DFT results

Q: What does r2SCAN-D4//ωB97X-D3(BJ) give for the gas-phase reaction of PtCl2(CO) with SiH2Cl2 giving the oxidative-addition product PtH(SiHCl2)Cl2(CO) (remark: the same calculation in ωB97M-V missed its lab check on transition metals' reaction enthalpies; a species has a lower, rearranged form)?
A: The 298 K reaction enthalpy is -131.8 kJ mol⁻¹.